Computed values

compound	symmetry	system	theory	remark	result
Ca₄LaSr₂	P3m1, trigonal	neutral Sr_La, 28-atom cell	r²SCAN	-	mean density of states in a window of roughly ±0.4 eV centred on E_F 1.325 states/eV per atom
W	-	-	WC	-	mean density of states in a window of roughly ±0.4 eV centred on E_F 0.501 states/eV per atom
Ba₅Sb₃	P6₃/mcm, hexagonal	-	r²SCAN	-	mean density of states in a window of roughly ±0.4 eV centred on E_F 0.404 states/eV per atom
ordered Zr₀.₅Ti₀.₅MoC₂	P-1, triclinic	Ta_Zr, 1 in 4	optPBE-vdW	-	mean density of states in a window of roughly ±0.4 eV centred on E_F 0.329 states/eV per atom
GaNi₆Ta	P4/mmm, tetragonal	-	HSE	doubtful: the average over energy may be far from the value at the Fermi level itself, and can even change the other way	mean density of states in a window of roughly ±0.4 eV centred on E_F 0.160 states/eV per atom
MoV	Pmmn, orthorhombic	Ta_V (next to 8 Mo and 6 V), 6.25% Ta	r2SCAN+D3(BJ)-ATM+SOC	-	mean density of states in a window of roughly ±0.4 eV centred on E_F 0.820 states/eV per atom
TaSnS3Se	P3m1	Ga substituting for Sn, 1 in 4	optB88-vdW	-	mean density of states in a window of roughly ±0.4 eV centred on E_F 0.404 states/eV per atom
B₂CoFe	Amm2, orthorhombic	-	LDA+SOC	-	mean density of states in a window of roughly ±0.4 eV centred on E_F 0.836 states/eV per atom; highest spin magnetic moment among all atomic sites 0.588 μB; magnitude of the largest atomic orbital magnetic moment 0.006 μB
C₃Hf₆N₄Zr	C2/m, monoclinic	-	mBEEF	-	mean density of states in a window of roughly ±0.4 eV centred on E_F 0.198 states/eV per atom
C₂MoN₄RuTa₄	Cm, monoclinic	-	LAK	-	mean density of states in a window of roughly ±0.4 eV centred on E_F 0.397 states/eV per atom
AlB2-type Si₂Y	-	Sb_Y, 1 in 8	HSE	-	mean density of states in a window of roughly ±0.4 eV centred on E_F 0.457 states/eV per atom
Hf5In3	Cmmm	neutral Hf vacancy (site 2 of 3), 32-atom cell	GGA-PBEsol	-	mean density of states in a window of roughly ±0.4 eV centred on E_F 0.847 states/eV per atom